First-principles data

| Formula | Symmetry | Case | Theory | Result |
|---|---|---|---|---|
| Pb2SSe | - | sheet | DFT-PBEsol | mean 2D Young's modulus 44.74 N/m |
| Mo3ReS4Se4 | P3m1 | - | r²SCAN+rVV10 | calculated band gap 0.00 eV |